Simulation summary

According to r²SCAN with HSE06's shift, a-Ta2O5–TiO2 (39.9 mol% Ta2O5, 60.1 mol% TiO2) (remark: a learned potential made the glass) has a calculated Tauc optical gap of 4.260 eV and an optical constant n at 633 nm of 2.223.

According to r²SCAN with HSE06's shift, a-Se59Sb30Ge11 (remark: a learned potential made the glass; this method failed a lab check: Tauc gap, between like materials) has a calculated Tauc optical gap of 1.364 eV.

According to r²SCAN with HSE06's shift, a-S84As16 (remark: a learned potential made the glass; this method failed a lab check: Tauc gap, between like materials) has a calculated Tauc optical gap of 2.366 eV.

At the r²SCAN with HSE06's shift level, a-HfO2–Y2O3–SiO2 (78.5 mol% HfO2, 10.5 mol% Y2O3, 11 mol% SiO2) (remark: a learned potential made the glass) shows a calculated Tauc optical gap of 5.558 eV and an optical constant n at 633 nm of 2.036.

According to r²SCAN with HSE06's shift, a-SiO2-ZrO2-TeO2 (molar ratio 30:11:59) (remark: a learned potential made the glass) has a calculated Tauc optical gap of 3.877 eV and an optical constant n at 633 nm of 1.975.

At the r²SCAN with HSE06's shift level, a-Si0.65Mg0.23B0.12O1.2N0.34 (remark: a learned potential made the glass) shows a calculated Tauc optical gap of 5.930 eV and an optical constant n at 633 nm of 1.639.

According to r²SCAN with HSE06's shift, a-Si0.83Ca0.17O0.55N0.86 (remark: a learned potential made the glass) has a calculated Tauc optical gap of 4.654 eV and an optical constant n at 633 nm of 1.847.

At the r²SCAN with HSE06's shift level, a-Al2O3–SiO2–Na2O (63.5 mol% Al2O3, 26.1 mol% SiO2, 10.4 mol% Na2O) (remark: a learned potential made the glass) shows a calculated Tauc optical gap of 5.555 eV and an optical constant n at 633 nm of 1.621.